EAM (force field) gives L1₀-ordered AuAg ((100) in-plane biaxial strain of +0.5%) an elastic strain energy of 0.488 meV/atom and an average in-plane stress (σxx + σyy)/2 (tensile > 0) of 0.929 GPa.
PET-OMat-S (machine-learned potential) predicts that FeBC in P63mc (-1% biaxial strain in the (11-20) plane) has an elastic strain energy of 1.574 meV/atom and an average in-plane stress (σxx + σyy)/2 (tensile > 0) of -2.537 GPa.
MACE-MPA-0 (machine-learned potential) predicts that CaSrTi2O6 in P4mm ((001)-plane biaxial strain: +3%, cell clamped out of plane) has an elastic strain energy of 24.80 meV/atom and an average in-plane stress (σxx + σyy)/2 (tensile > 0) of 10.00 GPa.
GGA-PBE predicts that Ga3AlP2As2 in Pm ((001) in-plane biaxial strain of -0.8%) has an elastic strain energy of 1.446 meV/atom and an average in-plane stress (σxx + σyy)/2 (tensile > 0) of -1.263 GPa.
MACE-MPA-0 (machine-learned potential) gives zinc-blende GeC ((001) in-plane biaxial strain of -2%) an elastic strain energy of 9.147 meV/atom and an average in-plane stress (σxx + σyy)/2 (tensile > 0) of -6.018 GPa.
PET-OMAD-S (machine-learned potential) predicts that w-BN in P6_3mc ((0001) in-plane biaxial strain of +1.5%) has an elastic strain energy of 8.245 meV/atom and an average in-plane stress (σxx + σyy)/2 (tensile > 0) of 14.46 GPa.
PET-OMAD-S (machine-learned potential) predicts that ZrNb3C4 in R-3m ((0001) in-plane biaxial strain of -3%) has an elastic strain energy of 28.69 meV/atom and an average in-plane stress (σxx + σyy)/2 (tensile > 0) of -14.21 GPa.
PET-OMat-S (machine-learned potential) predicts that a sheet of TaNbS2Se2 (+2% uniaxial strain along a shortest lattice vector) has an elastic strain energy of 3.413 meV/atom and a σ2D (uniaxial, tensile positive) of 1.542 N/m.
PET-OMat-S (machine-learned potential) predicts that K4CuCrS4 in I222 (+2% biaxial strain in the (001) plane) has an elastic strain energy of 2.900 meV/atom and an average in-plane stress (σxx + σyy)/2 (tensile > 0) of 0.847 GPa.
GFN1-xTB (tight binding) gives ScGa3O6 in Cm (+3% biaxial strain in the (001) plane) an elastic strain energy of 13.48 meV/atom and an average in-plane stress (σxx + σyy)/2 (tensile > 0) of 6.712 GPa.
r²SCAN predicts that YScTa2O8 in P2 (-1% uniaxial strain along [010]) (remark: doubtful: it includes the strain energy of another functional's geometry) has an elastic strain energy of 1.081 meV/atom.
PET-MAD-S 1.6 (machine-learned potential) predicts that wurtzite InAs in P6_3mc (sheared by +0.75% between the [1-100] and [11-20] axes) has an elastic strain energy of 0.093 meV/atom and a shearing stress of 0.170 GPa.